Simulation summary

Q: What does r2SCAN+D3(BJ)+SOC give for a neutral Rh-on-Zn antisite (next to 4 Rh and 8 Zn) in RhCu2Zn5 in C2/m (32-atom cell, from the pure elements) (remark: doubtful: it includes the strain energy of another functional's geometry)?
A: The formation enthalpy is -0.23 eV.

Task: estimate the r²SCAN result for a neutral vacant In site (Vac_In) in trigonal InAuSb in P3m1, #156 (pure-element reservoirs, 27-atom supercell).
Answer: formation enthalpy 0.96 eV

Task: estimate the vdW-DF result for a neutral vacant Ti site (Vac_Ti) in monoclinic ordered Zr0.5Ti0.5Te2 in P2/m, #10 (pure-element reservoirs, 48-atom supercell) (remark: doubtful: it includes the strain energy of another functional's geometry).
Answer: formation enthalpy 3.22 eV

Q: What does MS0 give for a neutral Se vacancy (7-fold site) in Cs2SrSn2Se4 in C2/m (27-atom cell, from the pure elements) (remark: doubtful: it includes the strain energy of another functional's geometry)?
A: The formation enthalpy is 2.64 eV.

Q: What does GGA-PBEsol give for a neutral O interstitial in La4YLuO9 in Cm (30-atom cell, from the pure elements)?
A: The formation enthalpy is 0.83 eV.

Task: estimate the r2SCAN+D3(BJ)-ATM result for a neutral O vacancy (site 4 of 4) in Mg4SnSiO8 in P3m1 (42-atom cell, from the pure elements).
Answer: formation enthalpy 3.58 eV

Task: estimate the HSE result for neutral Cu at an interstitial site (Cu_i) in monoclinic ordered In0.75Al0.25P0.5As0.5 in C2, #5 (pure-element reservoirs, 32-atom supercell) (remark: doubtful: it includes the strain energy of another functional's geometry).
Answer: formation enthalpy 1.79 eV

Q: What does r²SCAN give for a neutral Y vacancy in YV2Al4 in I4/mmm (28-atom cell, from the pure elements)?
A: The formation enthalpy is 2.72 eV.

Task: estimate the HSE result for a neutral vacant Si site (Vac_Si) (next to 3 Ni, 6 Si and 1 Ti) in rhombohedral Ni2CoTi2Si10 in R-3m, #166 (pure-element reservoirs, 45-atom supercell) (remark: doubtful: it includes the strain energy of another functional's geometry).
Answer: formation enthalpy 1.87 eV

Task: estimate the r²SCAN result for a neutral Co-on-Mn antisite in MnCoNi6 in C2/m (32-atom cell, from the pure elements).
Answer: formation enthalpy 0.62 eV

Q: What does HSE give for a neutral Ca vacancy in CaIn5O8 in F-43m (56-atom cell, from the pure elements) (remark: doubtful: it includes the strain energy of another functional's geometry)?
A: The formation enthalpy is 4.25 eV.

Task: estimate the r2SCAN+D3(BJ) result for a neutral vacant In site (Vac_In) (site 1 of 4) in monoclinic Al2In4N5As in Cm, #8 (pure-element reservoirs, 36-atom supercell).
Answer: formation enthalpy 3.57 eV

Q: What does mBEEF give for a neutral vacant Ta site (Vac_Ta) in hexagonal Ni3Ta in P63/mmc, #194 (24-atom supercell, Ni-rich conditions) (remark: doubtful: it includes the strain energy of another functional's geometry)?
A: The formation enthalpy is 1.52 eV.

Task: estimate the r²SCAN result for a neutral As-on-P antisite defect (As_P) in tetragonal Ga4NPAs2 in P-4m2, #115 (pure-element reservoirs, 32-atom supercell).
Answer: formation enthalpy 0.25 eV

Q: What does LDA give for a neutral S-on-Se antisite in a sheet of SnSSe (24-atom cell, from the pure elements)?
A: The formation enthalpy is -0.28 eV.

Q: What does optB88-vdW give for a neutral vacant Ge site (Vac_Ge) (site 2 of 2) in orthorhombic Si2CGe in Cmm2, #35 (pure-element reservoirs, 32-atom supercell) (remark: doubtful: it includes the strain energy of another functional's geometry)?
A: The formation enthalpy is 0.22 eV.